DFT results

According to r2SCAN, rhombohedral manganese hafnium selenide MnHf₃Se₆ (R3̄, #148) has a volume of 22.9 Å³ per atom.
At the r2SCAN level, monoclinic calcium silver iridium oxide Ca₂Ag₂IrO₆ (C2/m, #12) shows a nearest-neighbour bond length d(Ir–O) of 1.89 angstrom, a nearest-neighbour bond length d(Ag–O) of 2.07 angstrom and a nearest-neighbour bond length d(Ca–O) of 2.32 angstrom.